Q: What does LDA give for the (110) face of Pb2SSe (space group P4/mmm, No. 123) (6.0 Å thick) (remark: doubtful: it includes the strain energy of another functional's geometry)?
A: The surface energy per unit area is 0.25 J m-2.

Task: estimate the GGA-PBEsol result for the (001) face of VO2(R) (7.0 Å thick).
Answer: surface energy per unit area 1.44 J m-2

Task: estimate the r²SCAN result for the (110) face of OsRuB4 (osmium ruthenium boride) (space group Pmm2, No. 25) (7.3 Å thick).
Answer: surface energy per unit area 2.20 J m-2

Task: estimate the GGA-PBEsol result for the (110) surface of InN (space group F-43m) (14.1 Å film).
Answer: surface energy per unit area 1.47 J m-2

Q: What does SevenNet-l3i5 (machine-learned potential) give for the (001) face of PbSO3 (space group Pnma, No. 62) (10.2 Å thick)?
A: The surface energy per unit area is 0.20 J m-2.

Task: estimate the SevenNet-l3i5 (machine-learned potential) result for the (11-20) face of LaY2LuO6 (lanthanum yttrium lutetium oxide) (space group P3m1, No. 156) (3.7 Å thick).
Answer: surface energy per unit area 0.97 J m-2

Task: estimate the GGA-PBE result for the (11-20) face of Zn2SSe (space group R3m, No. 160) (7.8 Å thick) (remark: doubtful: it includes the strain energy of another functional's geometry).
Answer: surface energy per unit area 0.31 J m-2

Task: estimate the PBE+D3(BJ) result for the (110) surface of AlN (space group F-43m) (4.7 Å film) (remark: doubtful: it includes the strain energy of another functional's geometry).
Answer: surface energy per unit area 2.70 J m-2

Q: What does r²SCAN give for the (001) surface of α-cristobalite SiO2 (space group P43212) (15.5 Å film) (remark: doubtful: it includes the strain energy of another functional's geometry)?
A: The surface energy per unit area is 2.26 J m-2.
Experiment gives SiO2 (amorphous) a mean surface energy of 0.26 J/m² (296 K, total surface energy, anhydrous, heat of solution).

Task: estimate the r²SCAN result for the (010) face of Mg2CdZnO4 (magnesium cadmium zinc oxide) (space group Amm2, No. 38) (12.0 Å thick).
Answer: surface energy per unit area 1.05 J m-2

Q: What does BLYP give for the (100) face of alpha-WO3 (space group P4/ncc, No. 130) (13.4 Å thick) (remark: doubtful: it includes the strain energy of another functional's geometry)?
A: The surface energy per unit area is 0.71 J m-2.

Task: estimate the SevenNet-l3i5 (machine-learned potential) result for the (100) face of Ir-Co compound IrCo2 (space group Immm, No. 71) (3.9 Å thick).
Answer: surface energy per unit area 2.96 J m-2